Computed values

Within r²SCAN, interstitial C in MoN (Pnma) (most stable site, C takes a site of N and pushes that atom out, C next to 6 Mo, host N displaced off the lattice sites) is found to have a shortest carbon-molybdenum distance of 2.13 Å and an off-centre distance of carbon from the closest ideal nitrogen site (vacated) of 0.07 Å.